hydroxylated m-ZrO₂(001) with 7.5 bridging OH groups per nm², reaction O-H* + ZrCp(NMe2)3 → O-Zr(C5H5)(NMe2)2* + HNMe2 (first ligand exchange), lateral cell area of 1.07 nm²
functional: rev-vdW-DF2//r²SCAN+rVV10
remark: not checked against measurements; includes a rearrangement after desorption
energy cost of desorbing the gaseous product from the surface: -0.29 eV

otherwise clean Si(001) 2×1 surface with one substitutional As atom dimerised with the first atom, reaction H* + H* → H2(g) (recombinative desorption) at neighbouring atoms of two dimers in one row (Si-H and Si-H), lateral cell area of 2.36 nm²
functional: RPBE//r²SCAN+rVV10
remark: not checked against measurements; a bare dimer is flat rather than buckled in some state; includes a rearrangement after desorption
energy cost of desorbing the gaseous product from the surface: -0.23 eV

bare NiO(100) surface, etch step *OH + *OH → *O + H2O(g) (H2O forming from OH and a neighbouring OH; once the site has reacted with 2 HCl), A = 1.38 nm² per surface cell
functional: HSE06-D3(BJ)//r²SCAN+rVV10
remark: not checked against measurements; no Hubbard U
desorption energy of the gaseous reaction product: -0.09 eV

Ir(111) with 3.9 O per nm² on its terrace, etch step *IrO + *O → IrO2(g) (the Ir is an adatom, and takes O from the terrace), 1.02 nm² cell
functional: rev-vdW-DF2//r²SCAN+rVV10
remark: not checked against measurements; a structure isn't fully relaxed; the open-shell product is less sure
desorption energy of the gas-phase product from its most stable adsorbed configuration found: 3.86 eV

amorphous SiO2 with 4.1 OH per nm², etch step (*O)SiF3 + PF5(g) → *OPF4 + SiF4(g) (PF5 breaking the last Si-O back bond; once the site has reacted with 2 HF), at the Si that starts bonded to F at 1.56, F at 1.57, F at 1.57 and O at 1.60 Å, whose 1.60 Å bond breaks, 1.45 nm² cell
functional: rev-vdW-DF2//r²SCAN+rVV10
remark: not checked against measurements; a better way to the gas may need less; one patch of a glass that a learned potential made; one site of one small amorphous model; the surface is metastable, as it has a lower form
energy required to desorb the volatile reaction product: 0.19 eV

α-Al₂O₃(0001), hydroxylated, 15.3 bridging OH groups/nm², reaction O-H* + O-Co(C5H5)* → (O)2Co* + CpH (later ligand exchange; following O-H* + CoCp2 → O-Co(C5H5)* + CpH; the grafted Co is bonded to one O and two OH of the surface), lateral cell area of 1.37 nm²
functional: rev-vdW-DF2//r²SCAN+rVV10
remark: not checked against measurements; the reference surface isn't in its lowest form; the surface rearranged as it relaxed
energy cost of desorbing the gaseous product from the surface: 1.63 eV

Al₀.₂₅Ga₀.₇₅N(000-1) surface with hydrogen adatoms, reaction Mg(C5H5)2(g) + H* → MgC5H5* + C5H6(g) (exchange with a surface group; the molecule's C atom bonds to the surface group's H atom, and the rest of the molecule stays on the surface) at a surface N atom, three out of four top-layer atoms carry H, 1.04 nm² simulation cell
functional: RPBE//r²SCAN+rVV10
remark: not checked against measurements; includes a rearrangement after desorption; one random arrangement of the alloy
energy cost of desorbing the gaseous product from the surface: -1.33 eV

fluorinated monoclinic HfO2(-111), with 18.3 F per nm², ligand transfer F* + SiCl2(CH3)2 → Cl* + SiFCl(CH3)2, which hands Cl to a top Hf atom (originally bonded to 5 F and 3 O), 1.31 nm² cell
functional: r²SCAN+rVV10
remark: not checked against measurements; includes a rearrangement after desorption; the ligand ends on another atom; the starting site has a lower form; the surface is metastable, as it has a lower form
desorption energy of the gaseous reaction product: -0.64 eV